Simulation summary

Crystal	Symmetry	Functional	Result
CaNi2Sb2Zr	I-42d	DFT (PBE)	volume 20.5 Å³/atom
Mg2(BO3)F	Pnma	PBE0	calculated least direct gap 7.30 eV; density 3.08 g/cm³; energy above competing phases 5 meV/atom